First-principles data

r²SCAN+rVV10 run on wurtzite GaN with Mg on 16.7% of the cation sites and Hf on 16.7% of the cation sites, (0001) film at 0% biaxial strain, one quasi-random Ga32Mg8Hf8N48 cell (remark: not checked against measurements) finished: static k value perpendicular to the c-axis at fixed strain = 10.16, static relative permittivity εr along c at constant strain = 12.33
r²SCAN+rVV10 run on wurtzite Zn0.67Mg0.33O with La on 4.17% of the cation sites and compensating vacancies on 2.08% of the cation sites, stress-free, one quasi-random Zn29Mg16La2O48 cell (remark: not checked against measurements) finished: static k value perpendicular to the c-axis at fixed strain = 7.90, static relative permittivity εr along c at constant strain = 9.94
PBEsol run on Ca-doped wurtzite ZnO with Ca on 25% of cation sites, (0001) film at +2% biaxial strain, one quasi-random Zn36Ca12O48 cell (remark: not checked against measurements) finished: static k value perpendicular to the c-axis at fixed strain = 9.55, static relative permittivity εr along c at constant strain = 12.11
PBEsol run on wurtzite-type ZnO containing Ga at 12.5% of cation sites and charge-balancing cation vacancies at 6.25% of cation sites, stress-free, one quasi-random Zn39Ga6O48 cell (remark: not checked against measurements) finished: static k value perpendicular to the c-axis at fixed strain = 9.58, static relative permittivity εr along c at constant strain = 10.85
r²SCAN+rVV10 run on wurtzite GaN co-doped with Be (4.17% of cation sites) and Zr (4.17% of cation sites), stress-free, one quasi-random Ga44Be2Zr2N48 cell (remark: not checked against measurements) finished: static k value perpendicular to the c-axis at fixed strain = 9.94, static relative permittivity εr along c at constant strain = 11.17
PBEsol run on wurtzite GaN co-doped with Be (4.17% of cation sites) and Hf (4.17% of cation sites), stress-free, one quasi-random Ga44Be2Hf2N48 cell (remark: not checked against measurements) finished: static k value perpendicular to the c-axis at fixed strain = 10.35, static relative permittivity εr along c at constant strain = 11.60
r²SCAN+rVV10 run on wurtzite ZnO with Cd on 8.33% of the cation sites, (0001) film at +1% biaxial strain, one quasi-random Zn44Cd4O48 cell (remark: not checked against measurements) finished: static k value perpendicular to the c-axis at fixed strain = 9.20, static relative permittivity εr along c at constant strain = 10.13